First-principles data

| compound | space group | system | functional | remark | result | measured |
|---|---|---|---|---|---|---|
| magnesium nickel oxide (MgNi4O8) | #166 | - | r2SCAN+U | - | density 4.76 g/cm^3; E_compound − E_competing phases 55 meV atom⁻¹ | - |
| hafnium antimonide (Hf5Sb4) | #193 | - | DFT-r2SCAN | - | density 11.78 g/cm^3; E_compound − E_competing phases 92 meV atom⁻¹; energy of cohesion 5.17 eV atom⁻¹; electronic density of states at the Fermi level N(EF) 0.68 per eV per atom | - |
| Cu4CdZnGe2O8 | P2 | - | DFT-r2SCAN | - | calculated bandgap 0.8 eV | - |
| Fe3Co4Zn | Im-3m | - | DFT-r2SCAN | - | bulk modulus B0 187 GPa | - |
| Sr(NO3)2 | #14 | (1 0 2) surface | r2SCAN+rVV10 | - | γ_surf 0.3 J/m² | - |
| Hf2SbAs | Amm2 | interstitial O | DFT-r2SCAN | - | single-atom oxygen binding energy in the host 5.32 eV; volume change on inserting one O atom 5.4 Å^3; M_tot(host cell + one O atom) − M_tot(host cell) -1.82 μ_B | - |
| AcO | P-3m1 | - | r2SCAN+rVV10, harmonic | - | lowest zone-center optical phonon frequency from r2SCAN (imaginary modes shown as negative) 16 cm-1; maximum Γ-point phonon frequency ω_max (r²SCAN, no non-analytic term correction) 484 cm-1; DFT (r2SCAN) frequency of the lowest-lying period-doubling lattice mode (imaginary taken as negative) 7 cm-1; r2SCAN most negative phonon frequency (0 if no imaginary modes) 0 cm-1; upper limit of the r2SCAN phonon spectrum 500 cm-1; phonon DOS centroid (r2SCAN) 204 cm-1 | - |
| Cu3VTe3Se | #160 | - | r2SCAN+rVV10 | - | net magnetic moment μ 0.0 μ_B/atom | - |
| W-Os-Ir compound WOsIr2 | #10 | - | DFT-PBEsol | - | formation energy -0.1 eV atom⁻¹ | - |
| Mn-Cu-In compound Mn2Cu2In3 | #62 | - | DFT-r2SCAN | the magnetic order is undecided | net magnetic moment μ 0.0 μ_B/atom | - |
| Mg34SiTe36 | #6 | - | r2SCAN+rVV10 | - | density 3.81 g/cm^3; E_compound − E_competing phases 25 meV atom⁻¹; energy of cohesion 3.17 eV atom⁻¹ | - |
| rubidium protactinium oxide (RbPa3O8) | #164 | - | r2SCAN+rVV10 | - | density 8.47 g/cm^3; energy of cohesion 7.28 eV atom⁻¹ | - |
| lithium molybdenum fluoride (Li2Mo3F20) | #147 | - | r2SCAN+U+rVV10 | - | net magnetic moment μ 0.0 μ_B/atom | - |
| hafnium molybdenum nitride (HfMoN) | #129 | - | DFT-r2SCAN | - | lowest energy change on exchanging the positions of two dissimilar atoms 3.17 eV | - |
| WSb2O6 | #14 | - | r2SCAN, of the electrons alone, at long wavelengths | - | birefringence 0.203; RI 2.327 | WSb2O6 (tungstibite, P21212): refractive index 2.58 (single crystal, at 589 nm, greatest principal value) |
| K7La5H2O10 | #166 | - | DFT-r2SCAN | - | bulk modulus B0 58 GPa | - |
| NaSc2S3 | P63/mmc | (0001) surface | DFT-r2SCAN | - | γ_surf 0.6 J/m² | - |
| Y-Rh compound YRh2 | #227 | - | DFT-r2SCAN | - | density 9.29 g/cm^3; E_compound − E_competing phases -84 meV atom⁻¹; energy of cohesion 5.77 eV atom⁻¹; electronic density of states at the Fermi level N(EF) 0.48 per eV per atom | - |
| Sc2SbSe | Fd-3m | - | DFT-r2SCAN | - | shear modulus μ 48 GPa; tensile modulus 120 GPa | - |
| TiP2O7 | #146 | - | r2SCAN+U+rVV10 | - | average volume per atom 13 A^3/atom | - |
| ErCuZn2O4 | P-3m1 | - | DFT-r2SCAN | - | average volume per atom 13 A^3/atom | - |
| PrAlO3 | Imma | (001) surface | DFT-r2SCAN | - | γ_surf 1.8 J/m² | - |
| Li5NiCu2Sn3 | I-4m2 | (103) surface | RPBE | - | H adsorption energy (RPBE) -0.26 eV | - |
| scandium vanadium carbide (Sc9V6C14) | #12 | - | DFT-r2SCAN | - | bulk modulus B0 185 GPa | - |